one H2 molecule on free-standing monolayer 1H-MoS2 with two neighbouring S vacancies in the upper face (weakly bound on the upper side, at its physisorption minimum) was studied in r2SCAN+rVV10 (remark: the molecule can also react with the sheet), where its H–H bond length of the molecule equals 0.744 Å, its maximal single-atom displacement in the host sheet equals 0.00 Å and its net spin magnetic moment μs equals 0.00 Bohr magnetons.